First-principles data

vdW-DF2 predicts that NbNaO₃ (R3c) (+0.75% uniaxial strain along [0001]) has an energy relative to the unstrained structure of 0.321 meV/atom and a uniaxial normal stress (compression negative) of 1.023 GPa. r2SCAN meta-GGA predicts that AlSc₃N₄ (Cmmm) (-1% uniaxial strain along [001]) has an energy relative to the unstrained structure of 1.374 meV/atom and a uniaxial normal stress (compression negative) of -4.171 GPa.